DFT results

According to MVS, HfYB₄ (Pmmm) has a computed energy gap of 0.00 eV.

At the rMS-RPBEl level, Zr₃MoRu₂ (P4/mmm) shows a computed energy gap of 0.00 eV.

According to DFT (LDA), Y₂Pt₃Cu (R3̄m) (on the lattice of Y2Ru3Cu) has a computed energy gap of 0.00 eV.

According to r2SCAN+D3(BJ), LaAuSi (Pmmm) (on the lattice of LaZnSi) has a computed energy gap of 0.00 eV.

At the DD-r2SCANH level, In₂GaAl₂N₅ (R3m) (+2% uniaxial strain along [1-100]) shows a computed energy gap of 2.29 eV.

At the r2SCAN+D4 level, Sr₄CdO₅ (I4/mmm) shows a computed energy gap of 2.35 eV.

According to DFT-HSE06, V₃Ta₂NbC₆ (P4mm) has a computed energy gap of 0.00 eV.

According to HISS, V₂O₅ (P1̄) (at 12 GPa) has a computed energy gap of 3.74 eV. As measured, V2O5 (orthorhombic, Pmmn) at ambient pressure has an optical gap of 2.2 eV (single crystal, optical absorption edge).

At the DFT-r2SCAN level, Pb₂IrBiO₆ (R3̄) shows a computed energy gap of 0.00 eV.

At the AM05 level, AgCd₂AlS₄ (I4̄2m) shows a computed energy gap of 1.37 eV.

According to DFT-HSE06, A15 V₃Ir (+2.25% shear strain between [001] and [110]) has a computed energy gap of 0.00 eV. Experiment gives unstrained V3Ir (A15, Pm-3n) a band gap of 0 eV (a metal, no gap).

At the LDA (VWN) level, HfCu₂Al (P6₃/mmc) shows a computed energy gap of 0.00 eV.